Task: estimate the r2SCAN result for WS2, doped with 10^19.8 cm⁻³ Nb, grown at 1100 °C with anion share 0.83 (remark: in holes, at the solubility limit).
Answer: log10 of the doping limit per cm³ 20.87

Q: What does HSE06+D3 give for tetragonal PCl5 (space group P4/n)?
A: The net moment is 0.00 μB per atom.